Calculated properties

Compound, Space group, Theory, Remark, Conduction-band effective mass [m_0]
trigonal CdHgZn2Te4, P3m1, AM05, doubtful: the gap is so narrow that the bands may be inverted, 0.03
Ag2HgGeSe2Te2, Fmm2, DFT-HSE06, doubtful: the gap is so narrow that the bands may be inverted, 0.05
rhombohedral GaAl4N5, R3m, WC, -, 0.38
monoclinic MgHgZnSe3, Cm, DFT-r2SCAN, -, 0.12